{"formula": "CuFeAu2O4", "sg": "P2/m", "xc": "r²SCAN+U", "formation energy [eV atom⁻¹]": -0.8}
{"formula": "GaZn3YBaO7", "sg": "P6_3mc", "xc": "r²SCAN", "formation energy [eV atom⁻¹]": -2.4}